Crystal  Space group  Case  Method  Computed E_g^dir [eV]
rhombohedral ScInAl2O6  R3, rhombohedral  (11-20) in-plane biaxial strain of -2%  DFT-HSE06  5.205